First-principles data

MoO(OH)I<sub>2</sub> + H → MoOI<sub>2</sub> + H<sub>2</sub>O reaction with all species adsorbed on Mo(110) by harmonic transition-state theory on RPBE//rev-vdW-DF2 (remark: only an estimate, as no saddle converged; further bonds break past the saddle) → base-10 logarithm of the per-site forward rate constant in s⁻¹ at 200 °C and unit coverages -0.1, base-10 logarithm of the per-site forward rate constant in s⁻¹ at 300 °C and unit coverages 2.3, base-10 logarithm of the per-site forward rate constant in s⁻¹ at 400 °C and unit coverages 3.9, log10 of the reverse rate constant in s⁻¹ at 300 °C, per site at unit coverages 9.5